First-principles data

harmonic transition-state theory on RPBE//rev-vdW-DF2 predicts that the reaction Co(iPr-amd)* → Co(CH3CH(CH3)NC(CH3)NC(CH3)CH3)* + H* on Co/Si-terminated CoSi(100) (iPr-amd: N,N'-diisopropylacetamidinate) (remark: the barrier may be too low, as DFT didn't follow the whole path) has a log10 of the rate constant of the forward reaction in s⁻¹ at 200 °C of 1.1, a log10 of the rate constant of the forward reaction in s⁻¹ at 300 °C of 3.3, a log10 of the rate constant of the forward reaction in s⁻¹ at 400 °C of 4.8 and a log10 of the reverse rate coefficient in s⁻¹ per surface site at 300 °C, for unit coverages of the reacting species of 3.3. PBEsol ΔSCF on r2SCAN+rVV10 geometries predicts that a surface Zr atom (bonded to 6 O, and to O of the adsorbate; 1.3 Å below the adsorbate-free surface's top heavy atom) beside the adsorbed product of the step O-Zr(C5H5)(NMe2)2* + H2O → O-Zr(C5H5)(NMe2)(OH)* + HNMe2 (earlier: ZrCp(NMe2)3 binds at O-H and loses NMe2 as HNMe2) on OH-terminated m-ZrO$_2$($\bar{1}$11) (4.5 bridging OH nm⁻²) (θ = 0.75 nm⁻²) (remark: its lab check passed, but had no case like this; its calibration, in a metal, may not carry over; the product may have lower forms; less sure for a transition metal in a compound) has a Zr 3d5/2 core-electron binding energy (CEBE) from the adsorbate-free substrate's vacuum level on a scale anchored to one measured line of 186.05 eV.